## CuNbTe2 (space group P21/m, no. 11), Cu_Nb + Nb_Cu antisite pair, charge: 0
r2SCAN results
energy to exchange two nearby atoms: 2.29 eV

## ScPSe3S (space group P-1)
HSE06 results
calculated layer band gap: 2.27 eV

## TaNb2Ir (100) surface (space group P42/mmc, no. 131), a half-occupied layer of Nb termination above Ta2Ir
r2SCAN results
work function: 4.2 eV

## Mo2RuB2 (space group Pnnm), dilute Sc solute
r2SCAN results
remark: it replaces Mo
heat of solution at saturation: 0.75 eV
change of volume: 2.8 Å³ per solute atom

## defect chalcopyrite cadmium selenogallate (112) surface, 1.5 Se (out of 2 Se) termination above CdGa2, from the bulk band edges
r2SCAN+rVV10 results
ionization energy: 6.5 eV

## Cu2Ti3O8 (110) surface (space group C2/m, no. 12), O termination above O and Cu
r2SCAN results
calculated gap at face: 1.16 eV

## BiCuO2 (space group P21/m, no. 11), point defect O_i
r2SCAN+rVV10 with HSE06 band edges results
remark: further charges may be stable
unpaired electrons (charge 0): 2
unpaired electrons (charge -1): 1
unpaired electrons (charge -2): 0.00

## AgIn2AsS2 (space group I-4m2, no. 119), point defect Va_Ag, at the allowed chemical potentials that minimize its formation energy
r2SCAN+rVV10 with HSE06 band edges results
formation energy with Fermi level at valence band top (charge 0): 1.31 eV
formation energy with Fermi level at valence band top (charge -1): 1.37 eV

## galena (lead sulphide), point defect Pb_S
r2SCAN+rVV10 with HSE06 band edges results
remark: further charges may be stable
unpaired electrons (charge +4): 0.00
unpaired electrons (charge 0): 2
unpaired electrons (charge -1): 1

## AgCuAl2O4 (space group P-6m2, no. 187), point defect Va_Al
HSE06 results
remark: further charges may be stable
transition level above valence band (-1/-2): 0.89 eV
transition level below conduction band (-1/-2): 1.45 eV
transition level above valence band (-2/-3): 1.14 eV
transition level below conduction band (-2/-3): 1.20 eV

## diamond-cubic germanium, B_Ge–Va_Ge center
HSE06 results
transition level above valence band (0/-1): 0.16 eV
transition level below conduction band (0/-1): 0.59 eV
transition level above valence band (-1/-2): 0.41 eV
transition level below conduction band (-1/-2): 0.34 eV
transition level above valence band (-2/-3): 0.62 eV
transition level below conduction band (-2/-3): 0.13 eV

## Cu10Te4S13 (space group Cm, no. 8), point defect Ni_Cu, lattice site 2a (0 0 0), growth environment most favourable for its incorporation
r2SCAN with HSE06 band edges results
remark: further charges may be stable
formation energy with Fermi level in mid gap: 0.93 eV

## AgSiTeO6 (001) surface (space group C2/c, no. 15), a half-occupied layer of Ag termination above 3 O
r2SCAN results
moment within spheres of topmost atoms (Ag): 0.04 μB

## Cd2Sn2AsP3 (space group C2), Sb on Sn's site
DD-RSH-CAM results
transition level above valence band (+1/0): 1.00 eV
transition level below conduction band (+1/0): 0.00 eV

## Mg5CdS6 (space group C2/m, no. 12), point defect Mg_Cd, at the allowed chemical potentials that minimize its formation energy
r2SCAN with HSE06 band edges results
remark: Its formation energy is below zero at every Fermi level, so either the crystal takes up this defect in bulk, or a competing phase that would limit it isn't listed
formation energy with Fermi level at valence band top (charge +2): 0.03 eV
formation energy with Fermi level at valence band top (charge 0): -0.32 eV

## Rb3Ac2BiS6 (space group C2/m, no. 12), point defect Zr_Ac
HSE06 results
transition level above valence band (+1/0): 2.95 eV
transition level below conduction band (+1/0): 0.80 eV
transition level above valence band (0/-1): 3.01 eV
transition level below conduction band (0/-1): 0.75 eV
transition level above valence band (-1/-2): 3.05 eV
transition level below conduction band (-1/-2): 0.71 eV

## AgTaS3 (011) surface (space group Cmcm, no. 63), a half-occupied layer of S termination above S
r2SCAN results
surface energy: 0.3 J/m2

## Cd2Si2AsP3 (100) surface (space group C2, no. 5), a half-occupied layer of P termination above CdSi
r2SCAN results
outer atoms move out from slab middle (P): 0.12 Å

## strontianite (SrCO3) (space group Pnma), O vacancy, site 8d at 0.09 0.03 0.82, in the growth that favours it most
r2SCAN with HSE06 band edges results
formation energy with Fermi level at valence band top (charge +2): -2.29 eV
formation energy with Fermi level at valence band top (charge +1): -0.80 eV
formation energy with Fermi level at valence band top (charge 0): 1.67 eV
formation energy with Fermi level at valence band top (charge -1): 7.28 eV
formation energy with Fermi level at valence band top (charge -2): 13.09 eV

## HgPbP14 (space group Pnma, no. 62), point defect Ge_P, multiplicity 4, Wyckoff letter c, fractional position 0.09, 0.25, 0.39
r2SCAN with HSE06 band edges results
remark: further charges may be stable
unpaired electrons (charge 0): 1
unpaired electrons (charge -1): 0.00

## La4V5Si4O22 (100) surface (space group C2/m, no. 12), 2 O termination above 3 V and, on the other side, LaO2 termination above O
r2SCAN results
mean surface energy: 1.30 J/m²
mean tensile surface stress averaged over directions: -0.4 N/m

## HoRu2SiC (space group Cmcm), (001) surface, ending in HoSi over Ru
r2SCAN results
work function: 3.4 eV

## Fe7SnN2 (101) surface (space group P4/mmm, no. 123), a half-occupied layer of FeSn termination above Fe2N
r2SCAN results
tensile surface stress averaged over directions: 1.1 N/m

## HfZrO4 (hafnium zirconate) (space group Pc, no. 7), Ga_Hf–La_Zr center, chemically ordered alloy
HSE06 results
remark: the host may rearrange around Ga_Hf–La_Zr(0)
binding energy (positive if they attract) (between neutral defects): 1.45 eV